DFT results

formula & symmetry & functional & result \\
\hline
Sr2GeO4 & P21/c & DFT-r2SCAN & effective hole mass along a direction 4° from the a axis 6.5 m_e; b-axis hole mass m$_h$,b 13 m_e; hole eff. mass (4° from ab-plane normal) 44 m_e \\
Tl3Bi2SbSe6 & C2/m & r²SCAN+rVV10 & hole eff. mass (5° from ab-plane normal) 0.11 m_e; effective hole mass along a direction 5° from the a axis 0.17 m_e; b-axis hole mass m$_h$,b 0.18 m_e \\